Calculated properties

* hydroxylated α-cristobalite SiO₂(101) with 4.9 single silanols per nm², reaction O-SiHMe(OEt)* + O3 → O-SiMe(OEt)(OOOH)* (oxidant's insertion; following O-H* + SiHMe(OEt)2 → O-SiHMe(OEt)* + EtOH; the grafted Si is bonded to one O of the surface), 1.63 nm² supercell: HSE06-D3(BJ)//r2SCAN+rVV10 (remark: not checked against measurements; one determinant describes ozone poorly) activation barrier from the adsorbed state 0.37 eV, transition-state energy relative to the separated reactants 0.17 eV, activation energy for the back reaction 4.01 eV, overall kinetic barrier (largest cumulative energy climb between any state and a later one) 0.37 eV
* bare m-HfO₂(001) surface, C atom (bonded to H, 2 C and Ru, and to Hf of the surface; one of 2 alike) of intact adsorbed RuCp2, areal coverage of 0.95 per square nanometer: HSE06 ΔSCF on r2SCAN+rVV10 geometries (remark: its lab check passed, but had no case like this; the surface is metastable, as it has a lower form; a bond of the surface opens) E_B(C 1s) (adsorbate-free surface E_vac = 0, calibrated to one experimental line) 290.83 eV